{"compound": "CaMgO6Te2", "space_group": "P21/c, No. 14", "method": "DFT-r2SCAN", "magnetic moment [μB/atom]": 0.00}
{"compound": "ClFN2Th2", "space_group": "R3m, No. 160", "method": "DFT-HSE06", "cell volume per atom [Å³ per atom]": 19.0}
{"compound": "HfF4", "space_group": "C2/c", "method": "DFT-r2SCAN", "remark": "without LO-TO splitting", "ω_max(Γ) [cm⁻¹]": 679}
{"compound": "H4Mg2Ru", "space_group": "Cmcm, No. 63", "method": "DD-r2SCANH with spin-orbit coupling", "smallest vertical gap relative to the band gap Eg, both from DD-r2SCANH [eV]": 1.32}
{"compound": "BaCd2P2", "space_group": "P-3m1", "method": "DFT-HSE06", "E_form [eV atom⁻¹]": -0.71}
{"compound": "BiHfSbO6", "space_group": "P312", "method": "DD-r2SCANH with spin-orbit coupling", "smallest vertical gap relative to the band gap Eg, both from DD-r2SCANH [eV]": 0.26}
{"compound": "Bi3Li2Rh3", "space_group": "P63/mcm, No. 193", "method": "DFT-PBE", "ρ [g/cc]": 10.09, "signed distance to the hull of all other phases (positive above) [meV atom⁻¹]": 20, "atomisation energy per atom [eV atom⁻¹]": 3.76, "density of states at the Fermi level [per eV per atom]": 0.38}
{"compound": "IrScSn4", "space_group": "I4/mcm, No. 140", "method": "DFT-r2SCAN", "ρ [g/cc]": 8.72, "signed distance to the hull of all other phases (positive above) [meV atom⁻¹]": 112, "atomisation energy per atom [eV atom⁻¹]": 4.35, "density of states at the Fermi level [per eV per atom]": 0.40}
{"compound": "Bi2ZnPdO6", "space_group": "C2/c", "method": "DFT-r2SCAN", "cell volume per atom [Å³ per atom]": 12.5}
{"compound": "Cl2ITl", "space_group": "R-3m, No. 166", "method": "r2SCAN+rVV10", "wavenumber of the softest optical phonon [cm⁻¹]": 17, "ω_max(Γ) with LO–TO splitting [cm⁻¹]": 288, "ν(Tl) for oscillation in unison with its own images [cm⁻¹]": 30}
{"compound": "AgKSe", "space_group": "P63/mmc, No. 194", "method": "DFT-r2SCAN", "ρ [g/cc]": 4.58, "atomisation energy per atom [eV atom⁻¹]": 2.90, "experimental value": "AgKSe (PbFCl type, P4/nmm): density = 4.84 g/cm³ (X-ray density, X-ray diffraction)"}
{"compound": "BaBi2Li2", "space_group": "I4/mmm, No. 139", "method": "r2SCAN+rVV10", "cell volume per atom [Å³ per atom]": 27.8}
{"compound": "CaHN", "space_group": "R3m, No. 160", "system": "gap: G0W0", "method": "the Bethe-Salpeter equation (on r2SCAN's bands)", "S1 exciton binding energy (BSE) [eV]": 0.352, "splitting between the lowest singlet exciton and the first bright exciton [meV]": 1, "total oscillator strength of the first bright excitonic transition [per nm³]": 2.58, "f_osc (first bright exciton, optimal polarization) [per nm³]": 3.9, "exciton singlet–triplet splitting [meV]": 55.9}
{"compound": "B2SSc2", "space_group": "P-6m2, No. 187", "method": "DFT-r2SCAN", "ρ [g/cc]": 3.69, "signed distance to the hull of all other phases (positive above) [meV atom⁻¹]": 81, "atomisation energy per atom [eV atom⁻¹]": 5.99, "density of states at the Fermi level [per eV per atom]": 0.39}
{"compound": "Ruddlesden-Popper Cd2Cl7Rb3", "method": "r2SCAN+rVV10", "ρ [g/cc]": 3.44, "signed distance to the hull of all other phases (positive above) [meV atom⁻¹]": 14, "atomisation energy per atom [eV atom⁻¹]": 3.09}
{"compound": "BiTe2Tl", "space_group": "R-3m, No. 166", "method": "r2SCAN+rVV10", "magnetic moment [μB/atom]": 0.00}
{"compound": "LiSi2P3", "space_group": "Cc", "method": "r2SCAN+rVV10", "cell volume per atom [Å³ per atom]": 18.7}
{"compound": "ScRh3B", "space_group": "Pm-3m", "method": "time-dependent r2SCAN", "main EELS peak energy (TDDFT) [eV]": 24.3}
{"compound": "KSbSn", "space_group": "P63mc, No. 186", "method": "DFT-r2SCAN", "theoretical direct band gap [eV]": 0.59}
{"compound": "stibioclaudetite (AsO3Sb)", "method": "r2SCAN+D4", "absolute VBM offset between spin channels [eV]": 0.00}
{"compound": "As2KSnZn4", "space_group": "P-6m2, No. 187", "method": "DFT-PBEsol", "magnetic moment [μB/atom]": 0.00}
{"compound": "CaPd2Zn2", "space_group": "I4/mmm, No. 139", "method": "DFT-r2SCAN", "E_form [eV atom⁻¹]": -0.56}
{"compound": "AsAuLaPZn", "space_group": "P3m1, No. 156", "method": "DFT-PBE", "E_form [eV atom⁻¹]": -0.75}
{"compound": "LiO12RbS3Te", "space_group": "P63, No. 173", "method": "DFT-r2SCAN", "cell volume per atom [Å³ per atom]": 15.0}